{"compound": "TiNi₄Au", "space_group": "F4̄3m", "method": "GGA-PBEsol", "Poisson's ratio (Hill average)": 0.297, "longitudinal speed of sound in a polycrystal [km/s]": 5.656, "transverse speed of sound in a polycrystal [km/s]": 3.041, "elastic Debye temperature [K]": 440.5}
{"compound": "PtPbF₆", "space_group": "R3̄", "method": "GGA-PBEsol", "remark": "doubtful: two programs disagree under PBEsol", "Poisson's ratio (Hill average)": 0.191}
{"compound": "BaMnNiSbAs", "space_group": "C222₁", "method": "r²SCAN", "Poisson's ratio (Hill average)": 0.311, "longitudinal speed of sound in a polycrystal [km/s]": 3.468, "transverse speed of sound in a polycrystal [km/s]": 1.816, "elastic Debye temperature [K]": 210.8}
{"compound": "W₃Ir", "space_group": "Pm3̄n", "method": "HSE", "Poisson's ratio (Hill average)": 0.301, "longitudinal speed of sound in a polycrystal [km/s]": 5.277, "transverse speed of sound in a polycrystal [km/s]": 2.816, "elastic Debye temperature [K]": 376.4}
{"compound": "AgInC4N4", "space_group": "P-43m", "method": "vdW-DF3-opt2", "Poisson's ratio (Hill average)": 0.488, "longitudinal speed of sound in a polycrystal [km/s]": 3.876, "transverse speed of sound in a polycrystal [km/s]": 0.582, "elastic Debye temperature [K]": 66.96}
{"compound": "ZrRuCuZn", "space_group": "Pmmm", "method": "GGA-PBEsol", "Poisson's ratio (Hill average)": 0.365, "longitudinal speed of sound in a polycrystal [km/s]": 5.041, "transverse speed of sound in a polycrystal [km/s]": 2.325, "elastic Debye temperature [K]": 318.0}
{"compound": "MgTe", "space_group": "F-43m", "method": "PET-OMAD-S (machine-learned potential)", "Poisson's ratio (Hill average)": 0.397, "longitudinal speed of sound in a polycrystal [km/s]": 3.726, "transverse speed of sound in a polycrystal [km/s]": 1.542, "elastic Debye temperature [K]": 161.3}
{"compound": "Fr4ClBr3", "space_group": "Pm-3m", "method": "GGA-PBEsol", "Poisson's ratio (Hill average)": 0.312, "longitudinal speed of sound in a polycrystal [km/s]": 1.991, "transverse speed of sound in a polycrystal [km/s]": 1.040, "elastic Debye temperature [K]": 95.30}
{"compound": "BeCu2I4", "space_group": "I-42m", "method": "GGA-PBEsol", "remark": "doubtful: two programs disagree under PBEsol", "Poisson's ratio (Hill average)": 0.274}
{"compound": "Nb₃Mo₅", "space_group": "Im3̄m", "method": "r²SCAN", "Poisson's ratio (Hill average)": 0.329, "longitudinal speed of sound in a polycrystal [km/s]": 6.136, "transverse speed of sound in a polycrystal [km/s]": 3.100, "elastic Debye temperature [K]": 407.1}
{"compound": "ordered Ta₀.₅Nb₀.₅Mo", "space_group": "Fm3̄m", "method": "GGA-PBEsol", "Poisson's ratio (Hill average)": 0.338, "longitudinal speed of sound in a polycrystal [km/s]": 5.492, "transverse speed of sound in a polycrystal [km/s]": 2.717, "elastic Debye temperature [K]": 358.1}
{"compound": "ordered W₃Ge₀.₅Si₀.₅", "space_group": "Pm3̄", "method": "GGA-PBEsol", "Poisson's ratio (Hill average)": 0.291, "longitudinal speed of sound in a polycrystal [km/s]": 5.336, "transverse speed of sound in a polycrystal [km/s]": 2.895, "elastic Debye temperature [K]": 390.8}
{"compound": "Ag₂CuRu", "space_group": "I4̄m2", "method": "GGA-PBEsol", "Poisson's ratio (Hill average)": 0.370, "longitudinal speed of sound in a polycrystal [km/s]": 4.444, "transverse speed of sound in a polycrystal [km/s]": 2.019, "elastic Debye temperature [K]": 276.9}
{"compound": "AgCuAl₂", "space_group": "Cm", "method": "GGA-PBEsol", "Poisson's ratio (Hill average)": 0.386, "longitudinal speed of sound in a polycrystal [km/s]": 4.825, "transverse speed of sound in a polycrystal [km/s]": 2.077, "elastic Debye temperature [K]": 284.9}
{"compound": "NdNi₄Ag", "space_group": "F4̄3m", "method": "GGA-PBEsol", "Poisson's ratio (Hill average)": 0.303, "longitudinal speed of sound in a polycrystal [km/s]": 4.944, "transverse speed of sound in a polycrystal [km/s]": 2.629, "elastic Debye temperature [K]": 364.8}
{"compound": "MoAgNi₂", "space_group": "I4/mmm", "method": "GGA-PBEsol", "Poisson's ratio (Hill average)": 0.391}
{"compound": "zinc-blende MgSe", "system": "at 1 GPa", "method": "r²SCAN", "Poisson's ratio (Hill average)": 0.353, "longitudinal speed of sound in a polycrystal [km/s]": 4.835, "transverse speed of sound in a polycrystal [km/s]": 2.307, "elastic Debye temperature [K]": 261.8}
{"compound": "WRh₇", "space_group": "Fm3̄m", "method": "HSE", "Poisson's ratio (Hill average)": 0.248, "longitudinal speed of sound in a polycrystal [km/s]": 6.374, "transverse speed of sound in a polycrystal [km/s]": 3.688, "elastic Debye temperature [K]": 509.6}
{"compound": "Mg₂PtCu", "space_group": "Fm3̄m", "method": "GGA-PBEsol", "Poisson's ratio (Hill average)": 0.355}
{"compound": "Sc2TiN", "space_group": "Immm", "method": "GGA-PBEsol", "Poisson's ratio (Hill average)": 0.287, "longitudinal speed of sound in a polycrystal [km/s]": 6.739, "transverse speed of sound in a polycrystal [km/s]": 3.684, "elastic Debye temperature [K]": 480.7}
{"compound": "Nb₃W₅", "space_group": "Im3̄m", "method": "GGA-PBEsol", "Poisson's ratio (Hill average)": 0.317, "longitudinal speed of sound in a polycrystal [km/s]": 5.236, "transverse speed of sound in a polycrystal [km/s]": 2.708, "elastic Debye temperature [K]": 356.3}
{"compound": "AlVO₄", "space_group": "F4̄3m", "method": "DFT-LDA", "Poisson's ratio (Hill average)": 0.398, "longitudinal speed of sound in a polycrystal [km/s]": 8.299, "transverse speed of sound in a polycrystal [km/s]": 3.421, "elastic Debye temperature [K]": 420.4}
{"compound": "Gd₃CuAg₂O₆", "space_group": "C2/m", "method": "GGA-PBEsol", "Poisson's ratio (Hill average)": 0.384, "longitudinal speed of sound in a polycrystal [km/s]": 4.653, "transverse speed of sound in a polycrystal [km/s]": 2.017, "elastic Debye temperature [K]": 266.7}
{"compound": "CdHf₃N₄", "space_group": "Pm3̄m", "method": "BEEF-vdW", "Poisson's ratio (Hill average)": 0.252, "longitudinal speed of sound in a polycrystal [km/s]": 5.897, "transverse speed of sound in a polycrystal [km/s]": 3.397, "elastic Debye temperature [K]": 488.6}